| Compound | System | Theory | Result |
|---|---|---|---|
| CCHCHC adsorbed on Ir(111) precovered with 5.8 O per nm² | 1.03 nm² cell | rev-vdW-DF2 | shortest bond from adsorbate C to surface Ir 2.00 Å; longest C-C bond length within the adsorbate 1.48 Å; C-H bond length within the adsorbate 1.09 Å |
| CHCCHCC adsorbed on Al/Ir-terminated IrAl(110) | - | rev-vdW-DF2 | shortest bond from adsorbate C to surface Ir 1.98 Å; shortest bond from adsorbate C to surface Al 2.16 Å; longest C-C bond length within the adsorbate 1.44 Å; longest C-H bond length within the adsorbate 1.10 Å |